DFT results

* Ca₂MnCl₆ (space group Pnnm, #58): r²SCAN+U+rVV10 shifted to the HSE06 gap refractive index along the a axis at 589 nm 1.72, n (E ∥ b, λ = 589 nm) 1.74, refractive index at 589 nm for light polarized along c 1.74
* kesterite Cu₂ZnSnS₄: r²SCAN shifted to the HSE06 gap ordinary index no at 589 nm (E ⊥ c) 3.17, refractive index at 589 nm for light polarized along c 3.07 [experiment: refractive index 1.912 (at 193.7 nm, 300 K, spectroscopic ellipsometry), refractive index 2.715 (at 400 nm, 300 K, spectroscopic ellipsometry)]
* In₂HfO₅ (space group Pnma, #62): r²SCAN shifted to the HSE06 gap refractive index along the a axis at 589 nm 2.08, n (E ∥ b, λ = 589 nm) 2.14, refractive index at 589 nm for light polarized along c 2.09
* Ag2HgSiTe2Se2 (space group Fmm2): r²SCAN+rVV10 shifted to the HSE06 gap refractive index along the a axis at 589 nm 3.03, n (E ∥ b, λ = 589 nm) 3.68, refractive index at 589 nm for light polarized along c 3.32
* NaSnF₅ (space group C2/c, #15): r²SCAN shifted to the HSE06 gap refractive index at 589 nm for light polarized along c 1.37, index of refraction for 589 nm light polarized perpendicular to the bc-plane 1.39, n (E ∥ b, λ = 589 nm) 1.39
* C₁₆H₁₂ClN₃S (space group P-1, #2): r²SCAN+rVV10 shifted to the HSE06 gap refractive index n at 42° from [010] (λ = 589 nm) 1.60, index of refraction at 589 nm along a principal axis tilted 15° from a 2.01, principal index of refraction at λ = 589 nm with vibration direction 31° from c 2.74
* Ag₆Se₂S (space group P4₂/mnm, #136): r²SCAN shifted to the HSE06 gap ordinary index no at 589 nm (E ⊥ c) 3.54, refractive index at 589 nm for light polarized along c 3.80
* Ni₃P₂Se₈ (space group P-3m1, #164): r²SCAN+rVV10 shifted to the HSE06 gap ordinary index no at 589 nm (E ⊥ c) 3.81, refractive index at 589 nm for light polarized along c 3.99